Simulation summary

Holes in Ba2UO2(PO4)2 in P-1 was studied in HSE06 + spin-orbit coupling (remark: The holes are so heavy that they may hop rather than move in bands, which the calculation assumes), where its Seebeck coefficient at 900 K and a carrier concentration of 1e+18 cm⁻³ equals 787 μV K⁻¹, its Seebeck coefficient at 900 K and a carrier concentration of 1e+19 cm⁻³ equals 589 μV K⁻¹, its Seebeck coefficient at 900 K and a carrier concentration of 1e+20 cm⁻³ equals 391 μV K⁻¹ and its Seebeck coefficient at 900 K and a carrier concentration of 1e+21 cm⁻³ equals 197 μV K⁻¹.

monoclinic BaMg3(P2O7)2 in P2_1/c was studied in r²SCAN, where its average Ba vibrational frequency ω_av equals 102 cm^-1, its average Mg vibrational frequency ω_av equals 303 cm^-1, its average P vibrational frequency ω_av equals 649 cm^-1 and its average O vibrational frequency ω_av equals 529 cm^-1.

Mobile electrons in Ruddlesden–Popper Ba3Sn2O7 was studied in HSE06 + spin-orbit coupling, where its peak thermoelectric power factor per relaxation time at 300 K equals 2.6 ×10¹⁰ W/(m K² s), its peak thermoelectric power factor per relaxation time at 600 K equals 7.4 ×10¹⁰ W/(m K² s) and its peak thermoelectric power factor per relaxation time at 900 K equals 13 ×10¹⁰ W/(m K² s).

Within r²SCAN, orthorhombic yttrium copper indium sulfide Y2CuInS4 in Cmcm is found to have a √⟨u²⟩ per Cartesian component for Y at 0 K of 0.040 angstrom, a √⟨u²⟩ per Cartesian component for Cu at 0 K of 0.051 angstrom, a √⟨u²⟩ per Cartesian component for In at 0 K of 0.059 angstrom and a √⟨u²⟩ per Cartesian component for S at 0 K of 0.053 angstrom.